Computed values

| Formula | Symmetry | System | Method | Remark | Result | measured |
|---|---|---|---|---|---|---|
| AcNiGe3 | I4mm | - | DFT (LDA) | - | volume 18.7 Å³/atom | - |
| HgCd2F6(0001) | P-3m1, trigonal | - | r²SCAN+rVV10 | - | semilocal ionisation energy 8.25 eV; semilocal electron affinity 5.74 eV | - |
| L12 YPt3 | Pm-3m | (110) surface | DFT-PBE | - | work function 4.31 eV | - |
| Ta-doped WS2 (10^20.7 cm⁻³) grown at 900 °C with an anion share of 0.8 | - | - | VASP (PBEsol with hybrid band edges) | - | log10 of the holes per cm³ 20.70; supersaturation 0.197 eV | - |
| KPbBiF6 | Cmcm, orthorhombic | element: F, temperature: 800, vacancies: 0 | PET-MAD corrected by r²SCAN, by classical dynamics | - | log10 of F's tracer diffusion coefficient (or its upper limit) at 800 K in the perfect crystal, in dynamics under a potential corrected by DFT -4.85 cm²/s; log ionic conductivity of F (or its upper limit) at 800 K in the perfect crystal 0.23 log₁₀ of S/cm; activation energy of F's diffusion in the perfect crystal, in dynamics under a potential corrected by DFT 0.25 eV | - |
| Si: silicon with 1 B and 1 H added, and 3 Si removed, structure e08c71 | - | - | Our DFT code (PBEsol) | - | energy from the start -1.70 eV | - |
| CeTi2Si | Cmcm, orthorhombic | - | DFT-r2SCAN | - | volume 20.9 Å³/atom | - |
| threefold vacancy beside Nb and Sr in HfO2 at Δμ(O) = −1 eV | - | - | VASP (PBEsol, Makov-Payne) | - | depth of the first electron 1.54 eV; optical depth of the first electron 2.44 eV; correlation energy U 0.478 eV; binding energy 1.98 eV | - |
| Tc2Al2GeSi | Pc | - | DFT-r2SCAN | - | density 7.07 g/cm³; cohesive energy 5.24 eV/atom | - |
| Na3YO2(OH)2 | R-3m, rhombohedral | - | DFT-r2SCAN | - | volume 11.2 Å³/atom | - |
| WCoP | Pnma | - | DFT-r2SCAN | - | energy of formation -0.37 eV/atom | - |
| InTiSeBr5 | P2, monoclinic | - | DFT-HSE06 | - | computed least direct gap 1.72 eV | - |
| GaP doped to 10^19.3 cm⁻³ with zinc, grown at 950 °C in 10^−1 bar of hydrogen with the anion chemical potential a fraction 0.5 of the way from the anion-poor to the anion-rich limit, and subsequently annealed at 550 °C | - | - | VASP (PBEsol with hybrid band edges) | - | log10 of the holes per cm³ 19.21; acceptor level 0.0451 eV; log10 of the solubility per cm³ 20.03; supersaturation -0.154 eV | - |
| 4H-SiC | P6_3mc, hexagonal | - | DFT-r2SCAN | - | energy of formation -0.30 eV/atom | formation enthalpy -66.6 kJ/mol, or -0.345 eV/atom (4H) |
| NiZnSb | F-43m, cubic | - | DFT-PBE | - | energy of formation -0.22 eV/atom | - |
| AlGa3As2Sb2 on GaInAs2 at +0.5% strain, cation first | - | - | VASP (PBE) | positive if it keeps its carrier in the second material | valence band offset -0.208 eV; conduction band offset 0.427 eV | - |
| WRe2AlSi | I4mm, tetragonal | - | DFT-r2SCAN | - | energy of formation -0.27 eV/atom | - |
| La3Lu | Pm-3m, cubic | - | DFT-PBE | - | density 7.02 g/cm³; cohesive energy 4.21 eV/atom; states at Fermi level 1.26 per eV per atom | - |
| NaYSi(010) | Cmcm, orthorhombic | - | r²SCAN+rVV10 | - | work function 2.86 eV | - |
| ZrNF | P4/nmm | - | r²SCAN+D4 | - | volume 12.1 Å³/atom | - |
| LaIr2Ga2(112) | P4/nmm, tetragonal | - | learned potential, on a structure that it relaxed and DFT didn't | - | adsorption energy of N by a learned potential, on a structure that it relaxed and DFT didn't 0.03 eV; adsorption energy of O by a learned potential, on a structure that it relaxed and DFT didn't -0.60 eV; adsorption energy of N less that of O by a learned potential, on a structure that it relaxed and DFT didn't 0.63 eV | - |
| NaAlH4 | I4_1/a, tetragonal | - | DD-r²SCANH | - | computed band gap 7.38 eV | - |
| Sr2MnIrGe2 | P-4m2, tetragonal | - | DFT-r2SCAN | - | largest atomic moment 3.36 μB; magnetisation 0.23 T; size of the spin polarisation at Fermi level 11 %; lead of parallel spins over the best other order 6 meV per magnetic atom | - |
| CuIn5Se8 | P-42m | - | r²SCAN+rVV10 | - | volume 27.5 Å³/atom | - |
| zinc blende GaAs | F-43m, cubic | - | DFT-HSE06 | - | computed band gap 1.45 eV | band gap 1.43 eV (zincblende) |
| NbCoAs | Pnma, orthorhombic | - | DFT-r2SCAN | - | energy of formation -0.50 eV/atom | - |
| PbUO4 | R-3m, rhombohedral | - | DFT-r2SCAN | - | density 10.01 g/cm³; energy above competing phases 17 meV/atom; cohesive energy 5.93 eV/atom | - |
| defect chalcopyrite HgGa2S4 | - | - | DFT-r2SCAN | - | energy of formation -0.68 eV/atom | - |
| CaMg2Pd | Cmcm, orthorhombic | - | DFT-r2SCAN | - | net moment 0.00 μB/atom | - |
| TbNi2As2 | P4/nmm, tetragonal | - | DFT-r2SCAN | 4f moments left out | net moment 0.00 μB/atom | - |
| Cu4Zn2Sc2S7 | R3m | element: Cu, temperature: 600, vacancies: 0 | PET-OMAD, by classical dynamics | - | activation energy of Cu's diffusion in the perfect crystal, in dynamics under a universal potential 0.24 eV | - |
| MoAl12(110) | Im-3, cubic | another cut of the same face | DFT-r2SCAN | - | surface energy 1.32 J/m2 | - |